Simulation summary

Compound & Space group & Case & Theory & Result & measured \\
\hline
GaInSeTe & - & sheet & HISS & calculated widest gap near the Fermi level 1.515 eV; calculated gap between filled and empty levels 1.515 eV & - \\
Pt$_3$Co & I4/mmm & - & r2SCAN+rVV10 & density of states within about 0.2 eV of the Fermi level 1.017 states/eV per atom; mean Fermi velocity 3.201 10⁵ m/s; spin polarisation near the Fermi level -29.71 %; largest spin moment on one atom 2.209 μB & Pt3Co (L1_2 ordered, Pm-3m): ordered moment = 1.64 μB (for Co, bulk, chemically ordered, polarized neutron scattering) \\